Relaxed structures from a DFT study of Ni on C's site in C (Fd-3m)

They can include metastable forms, forms that only their symmetry keeps from distorting, and reference structures, such as a clean host or a free molecule. Many lattices were held, and may come from another functional. Learned potentials proposed many of the starting structures, and made any amorphous part.

A supercell with the defect (215 C and 1 Ni atoms, charge +2), relaxed in r2SCAN:
216
Lattice="0 0 10.6793 0 -10.6793 0 10.6793 0 0" pbc="T T T"
C 4.127 -6.797 0.322
C 2.095 -4.765 0.31
C 0.443 -10.237 0.444
C 4.007 -10.239 0.443
C 7.568 -10.238 0.443
C 2.227 -8.467 0.446
C 5.808 -8.477 0.434
C 9.342 -8.457 0.445
C 0.432 -6.673 0.447
C 7.569 -6.676 0.443
C 5.797 -4.896 0.447
C 9.34 -4.893 0.443
C 0.42 -3.09 0.433
C 4.003 -3.102 0.447
C 7.567 -3.113 0.444
C 2.223 -1.331 0.443
C 5.787 -1.333 0.445
C 9.34 -1.331 0.443
C 3.115 -9.351 1.335
C 6.683 -9.353 1.336
C 10.225 -9.353 1.333
C 1.316 -7.585 1.334
C 4.913 -7.583 1.335
C 8.454 -7.567 1.335
Ni 3.107 -5.777 1.343
C 6.682 -5.785 1.335
C 10.228 -5.785 1.335
C 1.316 -3.986 1.333
C 4.916 -3.986 1.335
C 8.455 -4.002 1.335
C 3.115 -2.218 1.335
C 6.684 -2.216 1.333
C 10.225 -2.216 1.336
C 1.333 -0.445 1.335
C 4.897 -0.445 1.335
C 8.454 -0.445 1.333
C 2.223 -10.239 2.226
C 5.787 -10.236 2.225
C 9.34 -10.239 2.228
C 0.42 -8.48 2.238
C 4.003 -8.467 2.223
C 7.567 -8.457 2.225
C 5.797 -6.673 2.223
C 9.34 -6.677 2.226
C 0.433 -4.897 2.222
C 7.569 -4.893 2.227
C 2.228 -3.103 2.222
C 5.81 -3.09 2.238
C 9.343 -3.113 2.225
C 0.443 -1.333 2.225
C 4.007 -1.33 2.227
C 7.569 -1.33 2.228
C 2.095 -6.809 2.354
C 4.14 -4.765 2.355
C 1.33 -9.355 3.12
C 4.896 -9.348 3.117
C 8.453 -9.347 3.117
C 3.115 -7.585 3.134
C 6.678 -7.566 3.117
C 10.224 -7.57 3.12
C 1.316 -5.787 3.134
C 4.915 -5.785 3.134
C 8.455 -5.785 3.117
C 3.117 -3.986 3.134
C 6.685 -3.999 3.12
C 10.232 -4.003 3.116
C 1.333 -2.222 3.116
C 4.9 -2.215 3.12
C 8.456 -2.222 3.117
C 3.115 -0.445 3.117
C 6.677 -0.443 3.117
C 10.232 -0.447 3.117
C 0.44 -10.241 4.01
C 4.005 -10.237 4.007
C 7.564 -10.234 4.006
C 2.212 -8.48 4.03
C 5.785 -8.454 4.004
C 9.338 -8.459 4.01
C 0.421 -6.686 4.029
C 4.003 -6.673 4.017
C 7.567 -6.675 4.007
C 2.228 -4.897 4.017
C 5.81 -4.882 4.03
C 9.343 -4.895 4.007
C 0.445 -3.115 4.004
C 4.017 -3.09 4.029
C 7.571 -3.11 4.01
C 2.225 -1.333 4.007
C 5.79 -1.328 4.01
C 9.345 -1.335 4.006
C 3.117 -9.353 4.904
C 6.675 -9.345 4.895
C 10.232 -9.347 4.897
C 1.33 -7.57 4.905
C 4.896 -7.566 4.898
C 8.453 -7.566 4.897
C 3.115 -5.785 4.901
C 6.684 -5.787 4.904
C 10.225 -5.784 4.904
C 1.334 -4.003 4.897
C 4.9 -3.999 4.905
C 8.456 -4.003 4.897
C 3.114 -2.216 4.904
C 6.677 -2.223 4.897
C 10.234 -2.225 4.895
C 1.333 -0.447 4.897
C 4.896 -0.443 4.897
C 8.454 -0.445 4.896
C 2.222 -10.239 5.789
C 5.786 -10.234 5.785
C 9.343 -10.236 5.786
C 0.44 -8.459 5.791
C 4.005 -8.457 5.787
C 7.564 -8.456 5.785
C 2.223 -6.677 5.789
C 5.787 -6.675 5.787
C 9.34 -6.676 5.789
C 0.443 -4.895 5.786
C 4.007 -4.893 5.789
C 7.569 -4.892 5.789
C 2.225 -3.113 5.786
C 5.79 -3.11 5.791
C 9.345 -3.113 5.784
C 0.443 -1.335 5.784
C 4.006 -1.331 5.789
C 7.566 -1.333 5.786
C 1.333 -9.347 6.676
C 4.896 -9.347 6.674
C 8.454 -9.345 6.675
C 3.115 -7.567 6.675
C 6.677 -7.566 6.674
C 10.232 -7.566 6.676
C 1.333 -5.785 6.674
C 4.897 -5.785 6.675
C 8.454 -5.786 6.675
C 3.115 -4.003 6.674
C 6.677 -4.003 6.676
C 10.232 -4.003 6.673
C 1.333 -2.222 6.673
C 4.896 -2.222 6.676
C 8.454 -2.224 6.675
C 3.116 -0.445 6.675
C 6.675 -0.445 6.675
C 10.233 -0.445 6.675
C 0.443 -10.234 7.565
C 4.006 -10.238 7.561
C 7.565 -10.235 7.564
C 2.225 -8.457 7.562
C 5.789 -8.459 7.559
C 9.344 -8.456 7.565
C 0.443 -6.675 7.562
C 4.006 -6.676 7.56
C 7.568 -6.676 7.561
C 2.223 -4.893 7.56
C 5.787 -4.895 7.563
C 9.34 -4.892 7.56
C 0.44 -3.11 7.558
C 4.005 -3.113 7.562
C 7.564 -3.113 7.565
C 2.222 -1.33 7.56
C 5.786 -1.335 7.565
C 9.343 -1.333 7.563
C 3.114 -9.353 8.446
C 4.899 -7.569 8.445
C 3.115 -5.785 8.447
C 6.683 -5.784 8.446
C 10.225 -5.787 8.445
C 1.33 -4 8.444
C 3.117 -2.216 8.446
C 6.676 -9.346 8.453
C 10.234 -9.345 8.454
C 1.333 -7.566 8.451
C 8.455 -7.566 8.452
C 4.896 -4.003 8.451
C 8.453 -4.003 8.452
C 6.675 -2.224 8.454
C 10.232 -2.223 8.452
C 1.333 -0.443 8.452
C 4.896 -0.446 8.452
C 8.454 -0.445 8.454
C 2.225 -10.236 9.342
C 5.789 -10.24 9.34
C 9.344 -10.234 9.343
C 0.445 -8.454 9.344
C 4.016 -8.477 9.322
C 7.57 -8.459 9.34
C 2.227 -6.673 9.332
C 5.808 -6.686 9.322
C 9.342 -6.675 9.342
C 0.42 -4.882 9.319
C 4.003 -4.896 9.332
C 7.567 -4.895 9.342
C 2.212 -3.09 9.319
C 5.785 -3.115 9.344
C 9.338 -3.11 9.34
C 0.44 -1.329 9.34
C 4.005 -1.333 9.342
C 7.564 -1.335 9.343
C 4.899 -9.354 10.23
C 1.333 -9.348 10.232
C 8.455 -9.347 10.233
C 3.115 -7.583 10.216
C 6.684 -7.569 10.23
C 10.231 -7.566 10.233
C 1.316 -5.785 10.214
C 4.913 -5.784 10.216
C 8.454 -5.785 10.232
C 3.115 -3.986 10.214
C 6.678 -4.003 10.233
C 10.224 -4 10.229
C 1.33 -2.215 10.229
C 4.896 -2.222 10.233
C 8.453 -2.222 10.233
C 3.115 -0.445 10.232
C 6.677 -0.446 10.233
C 10.232 -0.444 10.233
